DFT results

Compound; Space group; Theory; Result
ScZrSb2; R-3m, No. 166; r2SCAN+rVV10; "unscreened plasma energy of free electrons 4.17 eV; least unscreened plasma energy over polarisations 3.79 eV; lowest plasmon 16.28 eV; sunlight absorbed by an opaque piece 54 %; daylight through a 10 nm film 33 %; width of hyperbolic range 0.00 eV"
CaRh4Sb12; Im-3, No. 204; DFT (r2SCAN); "unscreened plasma energy of free electrons 1.80 eV; lowest plasmon 16.07 eV; sunlight absorbed by an opaque piece 48 %; daylight through a 10 nm film 14 %; mean interband ε2 from 800 to 2500 nm 15"